Q: What does transition-state theory on optB88-vdW//r2SCAN+rVV10 (no better than guessing on published processes) give for the initial uptake of bis(ethylcyclopentadienyl)ruthenium with no inhibitor on Ge(100)-(2×1), with one H on each dimer atom versus methylated amorphous SiO2 (a model of SiOCH), with 2.8 Si-CH3 and 1.4 OH per nm² (precursor at 10 Pa) (remark: r2SCAN+rVV10 missed its lab check on sticking probabilities; first steps on ideal surfaces, not a film's selectivity; one patch of a glass that a learned potential made; the limits are for a further step that takes 1 s or no time; the slab may have a lower form; this approach missed its lab check on selectivity; uptake on SiOCH may be too high)?
A: The lower-limit uptake-rate ratio of hydrogen-passivated germanium to SiOCH at 150 °C (log10 scale) is -3.0 and the upper bound on log₁₀[r_uptake(H-terminated Ge)/r_uptake(SiOCH)] at T = 150 °C is 0.7.